Simulation summary

Gd3Ni6Si2 (Im-3m), (110) surface; RPBE; adsorption energy of O by RPBE -2.921 eV
BeHf6N4 (Cmcm, #63), (130) slab; RPBE; adsorption energy of O by RPBE -2.923 eV
GdCo3B2 (P6/mmm, #191), (10-10) slab, slab: large; RPBE; adsorption energy of O by RPBE -1.612 eV
LaCu3O4 (Pm-3n, #223), (110) slab; RPBE; adsorption energy of O by RPBE 2.26 eV
Cr3Si-type Mo3Sn, (100) slab; RPBE; adsorption energy of O by RPBE -1.31 eV; adsorption energy of C by RPBE 1.73 eV; adsorption energy of C less that of O by RPBE 3.04 eV
Fe7Al3 (C2/m, #12), (510) slab; RPBE; adsorption energy of O by RPBE -0.24 eV
cubic Laves phase YIr2, (100) slab, slab: large; RPBE; adsorption energy of O by RPBE -1.16 eV; adsorption energy of CO by RPBE -2.56 eV; adsorption energy of O less that of CO by RPBE 1.39 eV
Fe4CoAl2 (R-3m, #166), (11-20) slab; RPBE; adsorption energy of O by RPBE -0.78 eV